ωB97M-V//PBE0-D3(BJ) run on the gas-phase reaction Sc(OtBu)3 + NH3 → Sc(NH2)(OtBu)2 + tBuOH (remark: not checked against measurements) finished: reaction enthalpy change, ΔH_rxn (298 K) = 74.3 kJ/mol, Gibbs free energy of reaction at 298 K and 1 bar = 69 kJ/mol, Gibbs free energy of reaction at 500 K and 1 bar = 62 kJ/mol, Gibbs free energy of reaction at 700 K and 1 bar = 54 kJ/mol
transition-state theory on optB88-vdW//r2SCAN+rVV10 run on amorphous Si3N4 with 4.3×10¹⁴ cm⁻² NH2 and 4.3×10¹⁴ cm⁻² NH, tricarbonyl(trimethylenemethane)ruthenium adsorbed on a full inhibitor layer of 1,2,4-triazole (bound by triazole + NH2* → C2H2N3* + NH3; 3.4 per nm²), less one molecule per cell,, 1.16 nm² cell, gas at 10 Pa (remark: not checked against measurements; one patch of a glass that a learned potential made; the slab has a lower form; with estimated vibrations) finished: lg θeq for molecular adsorption at 250 °C, with no reactions considered = -5.2
rev-vdW-DF2 run on B in place of one Si atom 4.5 Å below the Si-terminated CoSi2(111) surface (remark: this method missed its lab check on pure metals; the thin clean slab is slightly more stable with its upper planes slid; a whole plane shifted sideways, so it may depend on the slab's size; reference state: a whole plane shifted sideways, so it may depend on the slab's size) finished: segregation energy ΔE_seg referenced to a like site 6.1 Å beneath the surface (negative values favour this site) = -0.05 eV
rev-vdW-DF2 run on H-terminated Si(001)-(2×1), band of the Ge-H stretch of GeH bonded to Ge and two Si (2 modes per cell) at the reacting site after the step H* + H* → H2(g) (with one atom from each of two neighbouring top atoms that aren't dimerised (GeH-H and GeH-H); each site atom also has an outer H), 2.4 nm² cell (remark: the product may have lower forms) finished: ω_harm (intensity-weighted mean) = 1982 cm^-1
hybrid DFT (HSE06) run on oxygen vacancy close to the interface between amorphous Al2O3 and (-201) β-Ga2O3, 1.1 Å into the amorphous Al2O3 from interface 1 (remark: one site in one model; a metastable level; this method missed its lab check) finished: thermodynamic transition level ε(+1/0) relative to the β-Ga2O3 VBM = 3.32 eV
r2SCAN+rVV10 on rev-vdW-DF2 geometries run on clean monoclinic HfO2(-111), ordered monolayer of the thiol C2H6S (R-SH → RS* + H*, R = ethyl, H* on a surface anion) (remark: this kind of calculation missed its lab check; at one density or more, protons moved, so the layer isn't quite the equation's product) finished: grafting density that minimizes the energy per molecule (candidates 2.29 and 4.58) = 2.29 molecules/nm²
HSE06 on r2SCAN+rVV10 geometries run on α-PbO2-phase TiO2 with 2 Sb on the Ti sublattice and 2 N on the O sublattice per 8-f.u. supercell, lowest arrangement found, stress-free (remark: the same calculation in r2SCAN+rVV10 missed its lab check; these methods wrongly put other TiO2 phases below rutile; the α-PbO2-type cell's phonons weren't tested) finished: E_rel (rutile reference) = -12.3 meV per formula unit
PBEsol (partly with r2SCAN force constants) + T-matrix run on 4H-SiC, lithium substitutional on carbon (LiC), 4H polytype, quasi-cubic (k) C site, charge +3, Li relaxed off the site, like an interstitial beside a vacancy (remark: not checked against measurements; the defect's scattering is probably a little low; a weak resonance can come from the cell's size; from a small supercell, whose images affect the defect strongly) finished: resonant frequency of phonon–defect scattering = 3.2 THz
LAK with a full core hole on r2SCAN geometries run on non-crystalline In–Ga–Zn oxide with [In]:[Ga]:[Zn] = 3:1:1, O atom (neighbours Ga at 1.84 Å (which has 4 O), In at 2.08 Å (5 O), In at 2.16 Å (6 O)), defect-free, quenched sample 4, 1 eV broadening, energy scale calibrated to ZnO's measured peak (remark: such values missed their lab check; a learned potential made the glass) finished: onset energy of the oxygen K-edge NEXAFS spectrum at the 0.25 Mb level = 531.60 eV, E_centroid (O K-edge XAS, 528–548 eV) = 538.35 eV, O K-edge XAS peak position (1st of 2 peaks) = 533.5 eV, O K-edge NEXAFS peak energy (2nd peak out of 2) = 538.8 eV
DFT (r2SCAN) run on Al [Fm-3m, cubic], free-standing (111) slab, 0.46 nm thick,, 2 atomic layers, 300 K, current along [1-21] (remark: not checked against measurements) finished: G_ball/W = 10.4 G₀/nm, Sharvin conductance per unit area = 1.74 ×10¹⁵ S/m², Sharvin conductance per unit area relative to the bulk value = 1.22, fraction of bulk conductivity at the same constant scattering time = 1.05
transition-state theory on r2SCAN+rVV10 run on amorphous SiOCN with 11% H (modelled as Si40O40N18C10H14), one NH3 molecule, at one cell's bottleneck, in a ring of 10 Si, 4 C and 6 O atoms, centred 1.13 Å from the nearest atom of the undisturbed glass, closest contact H to H 1.95 Å (remark: not checked against measurements; the glass is a bond-switching model; uncertain by an order of magnitude or more; a real film may be far more permeable) finished: log10 of that cell's dilute-gas permeability in mol/(m s Pa) at 200 °C = -21.6, log10 of that cell's dilute-gas permeability in mol/(m s Pa) at 400 °C = -19.7
r2SCAN+rVV10 run on amorphous SiO2 (low density), one Ne atom, at one cell's bottleneck, centred 3.08 Å from the nearest atom of the undisturbed glass, closest contact Ne to O 3.08 Å, at the transition state (remark: the glass is a bond-switching model; the barrier is only a lower bound for its path; a lower path may be missing; the top is approximate, as no saddle converged) finished: largest harmonic wavenumber of the guest species with the host immobilized = 50 cm^-1, harmonic wavenumber ν̃ of the 2nd highest guest mode in a rigid glass matrix = 40 cm^-1